[r2SCAN] Ag3Rh3Ir6Al4 intermetallic (Cm): min. Al–1NN distance = 2.490 angstrom, first-shell Al bond distance (max.) = 3.151 angstrom
[r2SCAN] Au8Zn2Al intermetallic (C2/m): min. Al–1NN distance = 2.644 angstrom, first-shell Al bond distance (max.) = 3.239 angstrom
[r2SCAN] ordered Ga0.25Al0.75As0.5P0.5 (Pm): min. Al–1NN distance = 2.365 angstrom, first-shell Al bond distance (max.) = 2.454 angstrom
[r2SCAN] AlAs2In2P (Pm): min. Al–1NN distance = 2.363 angstrom, first-shell Al bond distance (max.) = 2.555 angstrom